First-principles data

Q: What does DD-PBE0 on HSE06 geometries give for the Co_i defect in gallium arsenide (charge +1, spin 1, about Td symmetry, nucleus: Ga with 4 As at 2.45 to 2.47 Å, 4.71 Å from the atom with the most spin, mean of 12 alike) (remark: the isotropic part lacks core polarization)?
A: The isotropic hf interaction constant a of ⁶⁹Ga is 11.4 MHz and the anisotropic part (A∥ − a_iso)/2 of the ⁶⁹Ga hyperfine interaction is 0.98 MHz.

Task: estimate the HSE06 result for near-interfacial V_O defect containing 2 added H atoms, a-HfO2 on a-SiO2 (2.0 Å into the amorphous HfO2 from interface 1) (remark: one site in one model).
Answer: net spin polarization N↑ − N↓ in charge state 0 0.00 μB

Task: estimate the harmonic transition-state theory on r2SCAN+rVV10//rev-vdW-DF2 result for the elementary step SiH3Cl* → SiH2Cl* + H* on NbSi2(10-12) (Si termination) with CH3 pre-adsorbed at 7.8 per nm² (1.53 nm² cell) (remark: the same calculation in rev-vdW-DF2 missed its lab check on clean surfaces' barriers; the surface itself rearranges; the layer rearranges into a higher form than its reference, and a lower one may exist; may include a further rebuilding of the surface; any barrier to entering the layer is left out).
Answer: log₁₀ of the reaction probability per gas-surface collision at 300 °C, without blocking by the layer -0.8

Q: What does r2SCAN-D4/SMD//B3LYP-D4 with 12 explicit outer waters give for the reaction [Hf(OH)2(H2O)6]²⁺ + C4H6O5 ⇌ [Hf(C4H4O5)(H2O)5]²⁺ + 3 H2O in aqueous solution (ligand, in any protonation state: L-malate) (remark: not checked against measurements, and ωB97M-V/SMD's mean absolute error on binding constants is 2.5 log units)?
A: The log10 equilibrium constant (25 °C) is 4.9.

Q: What does r2SCAN ΔSCF on r2SCAN+rVV10 geometries give for an N atom (in FN; bonded to F, and to O of the surface) of reacted NF3 (split into FN (on O) and 2 × F (on Zn)) on bare wurtzite ZnO(10-10) surface (coverage 0.75 per nm²) (remark: its lab check passed, but had no case like this; other products may be lower; less sure, as electrons probably drifted into a level that the hole pulls down; functionals disagree widely)?
A: The N 1s BE (vs. E_vac of the adsorbate-free surface, one-point calibration to experiment) is 407.80 eV.

Task: estimate the G0W0@ωB97X-D3(BJ)//ωB97X-D3(BJ) result for gaseous ZrCl4(NHMe2) (name: tetrachloro(dimethylamine)zirconium) (remark: not checked against measurements).
Answer: electron binding energy of occupied level 7, numbered downward from the highest with degenerate levels taken together 13.3 eV, electron binding energy of occupied level 8, numbered downward from the highest with degenerate levels taken together 14.3 eV, electron binding energy of occupied level 9, numbered downward from the highest with degenerate levels taken together 14.6 eV, electron binding energy of occupied level 10, numbered downward from the highest with degenerate levels taken together 15.1 eV, electron binding energy of occupied level 11, numbered downward from the highest with degenerate levels taken together 16.4 eV and electron binding energy of occupied level 12, numbered downward from the highest with degenerate levels taken together 17.0 eV

Q: What does RPBE//r2SCAN+rVV10 give for the reaction 1/2 Cl2(g) → Cl(surface) on Cl-covered Ta(110) at a coverage of 19.6 Cl atoms/nm², starting from the clean surface (0.92 nm² cell) (remark: r2SCAN+rVV10 missed its lab check; a rebuilt layer, which a real surface needn't reach)?
A: The coverage-averaged reaction energy, 0 → this coverage is -1.67 eV and the ΔEr averaged over the coverage interval starting at 13.0 nm⁻² and ending at this coverage is -1.03 eV.

Q: What does r2SCAN give for a metal with a share of the trapped electrons at an O vacancy holding one H (charge -1; with two electrons trapped on metals) in non-crystalline In-Ga oxide of metal composition In:Ga = 1:2 (remark: such values missed their lab check, which had only other elements; a learned potential made the glass; some sites may ionize in a larger cell; some sites aren't minima in HSE06; some sites include a lasting rearrangement of the glass; most sites are probably less stable than at charge +1)?
A: The mean magnitude of the ¹¹⁵In quadrupolar coupling constant C_Q over 28 sites where that atom is In is 296 MHz, the minimum magnitude of the ¹¹⁵In quadrupolar coupling constant C_Q over 28 In sites is 125 MHz, the upper end of the range of ¹¹⁵In C_Q magnitudes at 28 indium sites is 489 MHz, the 1σ dispersion in the magnitude of C_Q (e²qQ/h) for ¹¹⁵In over 28 indium sites is 97 MHz, the mean absolute nuclear quadrupole coupling constant C_Q of indium-115 across the 5 sites with 3 bonded oxygen neighbours is 398 MHz and the mean absolute nuclear quadrupole coupling constant C_Q of indium-115 across the 13 sites with 4 bonded oxygen neighbours is 279 MHz.

Q: What does ωB97X-D3(BJ) give for the gas-phase protolysis Rh(hfac)(CO)2 + HN(CH3)2 → Rh(N(CH3)2)(CO)2 + Hhfac (Hhfac: hexafluoroacetylacetone (enol), hfac: hexafluoroacetylacetonate)?
A: The length of the new rhodium–nitrogen bond in the first reaction product is 1.91 angstrom, the Mayer bond order of the new Rh-N bond in the first product is 0.80, the q_Rh (Hirshfeld, product 1) is 0.22 e, the H-O distance (new bond, second product) is 0.99 angstrom and the H-O Mayer BO (bond formed, product 2) is 0.88.

Q: What does HSE06 ΔSCF on r2SCAN+rVV10 geometries give for a surface O atom (bonded to Si, and to Mn of the adsorbate; 0.4 Å below the adsorbate-free surface's top heavy atom) beside the adsorbed product of the step O-Mn(EtCp)* + HCOOH → O-Mn(O2CH)* + EtCpH (earlier: Mn(EtCp)2 binds at O-H and loses EtCp as EtCpH) on OH-terminated α-cristobalite SiO2(101) bearing 4.9 single Si–OH groups per square nanometer (coverage 0.61 per nm²) (remark: its lab check passed, but had no case like this; the product may have lower forms)?
A: The O 1s BE (vs. E_vac of the adsorbate-free surface, one-point calibration to experiment) is 536.02 eV and the ΔBE(O 1s) vs. the substrate peak is -1.93 eV.

Q: What does r2SCAN+rVV10//rev-vdW-DF2 give for the bond-breaking step CH3OH* → CH3O* + hydrogen adatom on iridium (111) with a preadsorbed PF3 density of 2.9 nm⁻² (1.03 nm² cell) (remark: not checked against measurements)?
A: The reaction energy with each species adsorbed separately is 0.17 eV.

Q: What does r2SCAN give for beryllium diffusion via vacancies in tetragonal Ru2Al3 (space group I4/mmm) (on Al's site, paired with a vacancy of Al) (remark: this method missed its lab check)?
A: The Ea for diffusion at constant cv is 0.95 eV.

Q: What does r2SCAN give for an O atom (bonded to 1 In, 1 Ga and 1 Zn; 3.85 Å from the defect) at an O vacancy (charge 0; the missing O was bonded to 4 In; nearest metals In at 1.8 Å, In at 1.9 Å, In at 2.3 Å, In at 2.8 Å and Zn at 3.8 Å) in amorphous 3:1:1 indium-gallium-zinc oxide (remark: not checked against measurements; a learned potential made the glass; the structure isn't a minimum in HSE06; includes a lasting rearrangement of the glass; with the core hole its sign may differ)?
A: The initial-state chemical shift of the O 1s binding energy from its mean in the defect-free film is -0.56 eV and the O 1s binding energy shift without final-state effects, relative to the same atom in the absence of the defect is -0.36 eV.

Task: estimate the r2SCAN+rVV10 result for a 6-atom Pd cluster on clean beta-phase Si3N4(0001) (lowest flat-lying form) (remark: the surface is metastable, as it has a lower form; the flat form isn't level).
Answer: r_min(Pd-Pd) within the cluster 2.63 angstrom, shortest distance to a surface N atom 2.03 angstrom, Bader net charge on the supported cluster (positive = electron-deficient) -0.61 e, net Hirshfeld spin moment of the cluster 0.0 μB and energy to detach the cluster from the support with its shape held frozen (positive if bound) 19.28 eV

Task: estimate the ωB97M-V without VV10//ωB97X-D3(BJ) result for gaseous Mn(SiH3)(CO)4 (name: tetracarbonyl(silyl)manganese) (remark: not checked against measurements).
Answer: mean static electronic polarizability ⟨α⟩ 18.1 Å^3

Q: What does binary-encounter-Bethe (BEB) theory on Hartree-Fock orbitals with an ωB97M-V threshold give for gaseous AlHI2 (name: hydridodiiodoaluminium) (remark: this method missed its lab check)?
A: The peak electron-impact total ionization cross section (TICS) is 13.7 Å².

Q: What does HSE06 ΔSCF give for an added Al atom (bonded to 5 O at 1.81 to 1.88 Å; 2.0 Å into the orthorhombic Hf0.5Zr0.5O2 from the interface) at an O vacancy with 2 Al in place of Zr and Hf beside it (charge -2; 0.8 Å into the orthorhombic Hf0.5Zr0.5O2 from the interface) in a stack of orthorhombic Hf0.5Zr0.5O2(100) on amorphous SiO2 (remark: atoms' shifts narrowly missed their lab check; one small model of the interface; the alloy is an ordered stand-in; includes a wider rearrangement of the stack; atoms move off their sites)?
A: The core-level Al 2p binding energy (from the valence band maximum of orthorhombic Hf0.5Zr0.5O2, calibrated to one measured line) is 71.39 eV.

Task: estimate the RPBE//r2SCAN+rVV10 result for the ligand transfer Cl* + HI → I* + HCl, which hands I to a top Cu atom (originally bonded to 3 Cl) on (110) surface of CuCl (1.60 nm² cell) (remark: r2SCAN+rVV10 missed its lab check on barriers; a lower path may exist; the whole slab distorted, so it may not be the real surface).
Answer: ΔE‡ relative to the adsorbed state 0.24 eV, energy of the transition state relative to the isolated reactants 0.35 eV and Ea,rev (from the adsorbed products) 0.09 eV

Q: What does r2SCAN+rVV10 give for the band of the skeletal bend at C bonded to two C, Co and N (the 3rd highest in wavenumber of 3 such; one mode per cell) at the reacting site after the step aniline → NHPh* + H* (aniline dissociates at a bond to H) on clean Co(0001) (0.8 nm² cell) (remark: such values missed their lab check in r2SCAN+rVV10; the product may have lower forms)?
A: The wave number (harmonic) is 469 1/cm and the harmonic wavenumber ν̃ of the deuterated analogue (D instead of H) is 420 1/cm.

Task: estimate the rev-vdW-DF2 result for the reaction Al(dmap)Cl* → Al(dmap)* + Cl* on Al-terminated Ni2Al3(10-11) (dmap: 1-dimethylamino-2-propoxide) (remark: an earlier saddle may be higher).
Answer: r(Al···Cl) of the scissile bond in the transition structure 3.22 angstrom, rigid-slab imaginary frequency at the first-order saddle point, given as a positive number 45 1/cm, net adsorbate charge at the transition state from Bader analysis -1.37 e and change in forward activation energy on including zero-point energy -0.01 eV

Task: estimate the PBEsol on HSE06 geometries result for Y_Zr-V_O in zircon-type ZrSiO4 (charge 0, spin 1/2, about Cs symmetry, nucleus: O with 1 Si at 1.61 Å and 2 Zr at 2.15 to 2.30 Å, 1.61 Å from the atom with the most spin, mean of 2 alike) (remark: this charge is never the stable one).
Answer: isotropic hyperfine parameter a for ¹⁷O -27.4 MHz, ¹⁷O anisotropic hfi parameter (A∥ − a)/2 -9.25 MHz, e²qQ/h for ¹⁷O -2.80 MHz and ∫(ρ↑ − ρ↓) dV over the atom's Voronoi cell 0.057 electrons

Q: What does DD-RSH-CAM give for the Re_Mg defect in orthorhombic ordered Mg0.5Zn0.5O (space group Pmc21) (an ordered alloy)?
A: The ZPL position for hole capture by a center of charge +2 is 3.25 eV, the E_rel (h⁺ capture at q = +2) is 1.14 eV, the average vibrational quantum for hole capture by a center of charge +2 is 70 meV, the lower-bound Huang-Rhys factor for capture of a hole by the defect with charge +2 is 16.3, the classical nonradiative hole-trapping barrier (defect charge +2 before capture) is 0.97 eV and the luminescence band maximum for radiative capture of a hole by the defect with charge +2 is 2.11 eV.

Q: What does r2SCAN on r2SCAN+rVV10 geometries give for a C atom (bonded to 3 H and N; one of 6 alike) of intact adsorbed HfCp(NMe2)3 on clean InP(110) surface (coverage 0.68 per nm²)?
A: The initial-state Bader charge of C (no core hole) is 0.37 e, the QTAIM charge of C in the presence of the core hole, including the hole's charge is -0.77 e, the extra electrons in the adsorbate's Bader volumes with the core hole relative to the ground state (overestimate of charge transfer) is 0.13 and the CLS_max − CLS_min for C 1s over like atoms (initial state) is 0.45 eV.

Task: estimate the RPBE on rescaled r2SCAN geometries result for the B_i defect in cubic ScAl (space group Pm-3m) (under 1 bar each of B2H6 and H2, if no compound forms) (remark: not checked against measurements; beyond the dilute limit, so only a formal value).
Answer: log₁₀ ceq (dissolved B atoms per host atom, T = 400 °C) -0.9 and log₁₀ ceq (dissolved B atoms per host atom, T = 800 °C) 1.5